DFT results

monoclinic Ba2Pt3SnO12 (space group Cm, No. 8)
functional: DFT (r2SCAN)
states at Fermi level with spin-orbit coupling: 0.35 per eV per atom